Calculated properties

We ran rVV10 on S2Se4Sn3 (space group Cm) (+1.5% equibiaxial strain in (001), other strain components zero) (remark: without LO-TO splitting) and found that its highest Γ-point phonon frequency is 269 cm⁻¹.
When CrV3Zr2 (space group R-3m) is calculated with r²SCAN (remark: without LO-TO splitting), the highest Γ-point phonon frequency is 260 cm⁻¹.
We ran rVV10 on VSe2 (space group R3m) (at 3 GPa) (remark: without LO-TO splitting) and found that its highest Γ-point phonon frequency is 325 cm⁻¹.
We ran r2SCAN+D3(BJ) on Pt3S3SeTe2 (space group P3m1) (under biaxial strain of -1.2% in the (0001) plane) (remark: without LO-TO splitting) and found that its highest Γ-point phonon frequency is 319 cm⁻¹.
We ran PBEsol on FeGaMn2 (space group F-43m) (under biaxial strain of -2% in the (001) plane) (remark: doubtful; without LO-TO splitting) and found that its highest Γ-point phonon frequency is 292 cm⁻¹.
We ran r²SCAN on cubic double perovskite AlNbO6Sr2 (remark: without LO-TO splitting) and found that its highest Γ-point phonon frequency is 849 cm⁻¹.
We ran CHGNet 0.3.0 (machine-learned potential) on CoGeMn2 (space group F-43m) (remark: without LO-TO splitting) and found that its highest Γ-point phonon frequency is 147 cm⁻¹.
We ran B3LYP on H2I4KTl (space group I422) (remark: without LO-TO splitting) and found that its highest Γ-point phonon frequency is 644 cm⁻¹.